Computed values

compound  space group  method  remark  result  experiment
Rb2ICl  Amm2  HSE  -  ρ$_{calc}$ 3.134 g cm⁻³; mean NN distance 3.418 Å; lattice constant a 8.540 Å; unit-cell edge length b 14.56 Å; c-axis lattice parameter 8.519 Å; average distance from I to its 6 nearest neighbors 3.645 Å  -
InGaS$_2$Te  Cc, monoclinic  r²SCAN  -  ρ$_{calc}$ 4.324 g cm⁻³; mean NN distance 2.364 Å; lattice constant a 11.98 Å; unit-cell edge length b 7.426 Å; c-axis lattice parameter 7.577 Å; cell angle beta (conventional cell) 121.0 deg  -
Ca$_6$Mg$_3$Ag$_2$Au  Cmmm, orthorhombic  GGA-PBEsol  -  ρ$_{calc}$ 3.754 g cm⁻³; mean NN distance 3.179 Å; lattice constant a 5.174 Å; unit-cell edge length b 15.55 Å; c-axis lattice parameter 7.981 Å; average distance from Au to its 8 nearest neighbors 3.104 Å  -
LiCu$_3$O$_2$  P2, monoclinic  r²SCAN  -  ρ$_{calc}$ 5.086 g cm⁻³; mean NN distance 1.823 Å; lattice constant a 4.174 Å; unit-cell edge length b 4.294 Å; c-axis lattice parameter 8.369 Å; cell angle beta (conventional cell) 91.79 deg  -
Ti2CN  Pnnm  r²SCAN  -  ρ$_{calc}$ 5.129 g cm⁻³; mean NN distance 2.129 Å; lattice constant a 5.126 Å; unit-cell edge length b 5.166 Å; c-axis lattice parameter 2.977 Å; average Ti-site bond length (6 nearest neighbors) 2.145 Å  -
Pb$_5$SnSe$_3$Te$_3$  P3m1, trigonal  HSE  -  ρ$_{calc}$ 7.794 g cm⁻³; mean NN distance 3.130 Å; lattice constant a 4.465 Å; c-axis lattice parameter 21.89 Å; average Sn-site bond length (6 nearest neighbors) 3.056 Å  -
defect chalcopyrite ZnAl$_2$Te$_4$  -  r²SCAN  -  ρ$_{calc}$ 4.811 g cm⁻³; mean NN distance 2.641 Å; lattice constant a 6.043 Å; c-axis lattice parameter 11.90 Å; average Zn-site bond length (4 nearest neighbors) 2.666 Å  density = 4.95 g/cm³ (defect chalcopyrite, structure assignment uncertain), a = 5.904, c = 12.05 Å (defect chalcopyrite, 298 K, structure type marked uncertain)
LaRhF$_6$  R$\bar{3}$, rhombohedral  GGA-PBEsol  doubtful  ρ$_{calc}$ 4.574 g cm⁻³; lattice constant a 5.463 Å; c-axis lattice parameter 14.99 Å  -